According to rev-vdW-DF2 on r²SCAN+rVV10 geometries, the reaction Zn-O + HF → Zn-F + H-O of one molecule with one Zn-O bond in vitreous InGaZnO4 (at one 1.99 Å bond picked for a low product, with the attacked Zn bonded to 4 O, and the leaving O to 1 Ga, 1 Zn and 1 In at angles of 100° and 116° to the bond) (remark: the same calculation in r2SCAN+rVV10 missed its lab check on reaction energies; a learned potential made the glass; other bonds change too; the search is unsure in glasses with a metal; the molecule falls apart with no barrier; includes a lasting rearrangement of the glass) has an energy of the product minus that of the free molecule plus the empty glass of -1.04 eV.

According to RPBE//rev-vdW-DF2, CH3C(CH)OH(a) → CH2C(CH)OH(a) + H(a) on the Pt(111) facet (remark: not checked against measurements) has a ΔE of reaction with adsorbates at infinite separation of 0.18 eV.

At the RPBE//r²SCAN+rVV10 level, the reaction Be (adatom) + Ga (top layer) → Be (top layer) + Ga (adatom) (an adatom's exchange into the top layer) on adsorbate-free GaP(110) (A = 1.25 nm² per surface cell) (remark: not checked against measurements) shows a reaction energy, E(products) − E(reactants) of -0.93 eV.

At the optB88-vdW//r²SCAN+rVV10 level, the reaction O-H* + Hf(NEtMe)4 → O-Hf(NEtMe)3* + HNEtMe (Hf(NEtMe)4 = tetrakis(ethylmethylamido)hafnium) on amorphous Al2O3 surface bearing 7.2 OH groups per nm² (A = 2.22 nm² per cell) (remark: not checked against measurements; one patch of a glass that a learned potential made; the slab has a lower form) shows a reaction energy before product desorption, relative to the separated reactants of -2.07 eV, a reaction energy including product desorption, relative to the separated reactants of -1.89 eV and a byproduct desorption energy, E_des of 0.17 eV.

According to r²SCAN+rVV10//rev-vdW-DF2, MoBr4(a) → MoBr3(a) + Br(a) on the Mo(321) facet (remark: this method puts whole depositions too far uphill) has a ΔE of reaction with adsorbates at infinite separation of -0.28 eV.

According to rev-vdW-DF2, the reaction Al(C2H5)I2* → AlI2* + C2H5* on Al-terminated γ-TiAl(110) (remark: this method puts whole depositions too far uphill) has a ΔE of reaction with adsorbates at infinite separation of 0.15 eV.

At the rev-vdW-DF2 level, Si2Cl6(ads) → 2 SiCl3(ads) on Mo5Si3(110) with Si termination (remark: not checked against measurements) shows a ΔE of reaction with adsorbates at infinite separation of -1.85 eV.

According to RPBE//rev-vdW-DF2, the conversion of MoNCl* and H* to MoN* and HCl* on the mixed Mo–N termination of β-Mo2N(001) (remark: this method puts whole depositions too far uphill) has a ΔE of reaction with adsorbates at infinite separation of 2.65 eV.

At the RPBE//rev-vdW-DF2 level, the reaction CH2CHCHC* → CHCHCHC* + H* on Si-terminated TiSi(210) (axes b < c < a) (remark: not checked against measurements) shows a ΔE of reaction with adsorbates at infinite separation of -0.12 eV.

According to r²SCAN+rVV10, the reaction [C6H6N]* + Hf(NMe2)4 → NMe2* + [C6H6N]Hf(NMe2)3 (Hf(NMe2)4 = tetrakis(dimethylamido)hafnium) at a full inhibitor layer of aniline (bound by aniline + OH* → C6H6N* + H2O; 2.7 per nm²) on amorphous MoO3 with 4.1 OH per nm² (a model of molybdenum's native oxide) (1.46 nm² cell) (remark: not checked against measurements; one patch of a glass that a learned potential made) has a reaction energy including product desorption, relative to the separated reactants of 0.34 eV.

At the HSE06-D3(BJ)//r²SCAN+rVV10 level, the reaction O-H* + Ru(EtCp)2 → O-Ru(EtCp)* + EtCpH (Ru(EtCp)2 = bis(ethylcyclopentadienyl)ruthenium) at a full inhibitor layer of (3-aminopropyl)triethoxysilane (bound by APTES + H* → SiC7H18NO2* + C2H6O; 1.4 per nm²) on amorphous SiO2 surface bearing 4.1 OH groups per nm² (A = 1.45 nm² per cell) (remark: not checked against measurements; one patch of a glass that a learned potential made; the slab has a lower form) shows a reaction energy before product desorption, relative to the separated reactants of 1.35 eV.

According to r²SCAN+rVV10//rev-vdW-DF2, the elementary step SiBrCl2* + * → SiBrCl* + Cl* on C54-TiSi2(111) with Si termination (remark: not checked against measurements) has a ΔE of reaction with adsorbates at infinite separation of 0.08 eV.

At the optB88-vdW//rev-vdW-DF2 level, CH2C(OH)CHCO(a) → CH2C(O)CHCO(a) + H(a) on the Ru(0001) facet (remark: not checked against measurements) shows a ΔE of reaction with adsorbates at infinite separation of -0.54 eV.

According to r²SCAN+rVV10, the etch step (*N)2ZrF2 + HF(g) + H2O(g) → (*N)ZrF3 + *NH + H2O(g) (HF breaking the Zr-N back bond, with H2O as the proton's relay; once the site has reacted with 1 HF; Zr in place of the reacting Si atom; the site also has a dative bond to *NH; the site also has a dative bond to *NH2) on (0001)-oriented β-Si3N4 covered by NH2 and NH species at respective areal densities of 6.0 and 6.0 per nm² (simulation cell of 1.50 nm²) (remark: not checked against measurements; other bonds change too) has a rxn energy (sep. reactants → sep. products, best site found) of -1.42 eV.

According to RPBE//r²SCAN+rVV10, the reaction IMe → C5H8N2* (in which its C bonds to the surface's N; IMe = 1,3-dimethylimidazol-2-ylidene) on bare TiN(100) (1.16 nm² cell) (remark: not checked against measurements) has a reaction energy before product desorption, relative to the separated reactants of 0.61 eV.

At the RPBE//rev-vdW-DF2 level, C2H2(a) → CHC(a) + H(a) on the Ir(211) facet (remark: not checked against measurements) shows a ΔE of reaction with adsorbates at infinite separation of -0.38 eV.

At the rev-vdW-DF2 level, WOCl4* + Si* → WOCl3* + SiCl* on Si-terminated tetragonal WSi2(112) (remark: this method puts whole depositions too far uphill; the surface itself rearranges) shows a ΔE of reaction with adsorbates at infinite separation of -0.62 eV.

According to ωB97M-V//r²SCAN+rVV10, the reaction CH3* → CH2* + H* (decomposition of an adsorbed fragment; the group's H moves to a surface Si atom that is two bonds from its site) at two neighbouring top atoms (Si-CH3 and bare Si) on 4H-SiC(0001) that is otherwise covered with H (A = 0.98 nm² per surface cell) (remark: not checked against measurements) has a reaction energy, E(products) − E(reactants) of 0.49 eV.

At the r²SCAN+rVV10 level, the reaction MoCl5 → MoCl4* + Cl* at a full inhibitor layer of butanethiol (bound by BuSH + OH* → C4H9S* + H2O; 4.1 per nm²), less one molecule per cell, on amorphous WO3 surface bearing 4.1 OH groups per square nanometer, a model of the native oxide on W metal (A = 1.46 nm² per cell) (remark: not checked against measurements; a product has no bond to the surface, and might desorb; one patch of a glass that a learned potential made) shows a reaction energy before product desorption, relative to the separated reactants of -1.19 eV.

At the HSE06-D3(BJ)//r²SCAN+rVV10 level, the etch step (*Si)2SiF2 + F2(g) → (*Si)SiF3 + *SiF (F2 breaking the Si-Si back bond; once the site has reacted with 1 HF) on Si(100)-(2×1), with one H on each dimer atom (1.18 nm² cell) (remark: not checked against measurements) shows an E(product) − E(separated reactants) of -7.60 eV.

According to r²SCAN+rVV10, the reaction Hf(NEtMe)4 → HfC12H32N4(H)* (in which the surface's O-H bond parts, with what it took from the surface in brackets; Hf(NEtMe)4 = tetrakis(ethylmethylamido)hafnium) at a full inhibitor layer of (dimethylamino)trimethylsilane (bound by SiMe3(NMe2) + H* → SiC3H9* + C2H7N; 2.5 per nm²), less one molecule per cell, on amorphous HfO2 surface bearing 6.7 OH groups per nm² (A = 1.19 nm² per cell) (remark: not checked against measurements; a product has no bond to the surface, and might desorb; one patch of a glass that a learned potential made) has a reaction energy before product desorption, relative to the separated reactants of -1.03 eV.

At the optB88-vdW//r²SCAN+rVV10 level, the reaction O-H* + Ru(EtCp)2 → O-Ru(EtCp)* + EtCpH (Ru(EtCp)2 = bis(ethylcyclopentadienyl)ruthenium) at a full inhibitor layer of acetic acid (bound by AcOH + OH* → C2H3O2* + H2O; 4.1 per nm²), less one molecule per cell, on amorphous TiO2 with 4.1 OH per nm² (1.46 nm² cell) (remark: not checked against measurements; one patch of a glass that a learned potential made; the separated products may be too high) shows a reaction energy including product desorption, relative to the separated reactants of 1.43 eV.

According to optB88-vdW//rev-vdW-DF2, the reaction Rh(CO)* → Rh* + CO* on Si-terminated MnP-type RhSi(011) (axes b < a < c) (remark: this method puts whole depositions too far uphill) has a ΔE of reaction with adsorbates at infinite separation of 0.84 eV.

At the r²SCAN+rVV10//rev-vdW-DF2 level, the reaction Co(PF2)(PF3)2* → Co(PF3)2* + PF2* on Al/Co-terminated CoAl(110) (remark: this method puts whole depositions too far uphill; the program warned about an electronic state; the slab's lower magnetic state isn't used) shows a ΔE of reaction with adsorbates at infinite separation of 0.06 eV.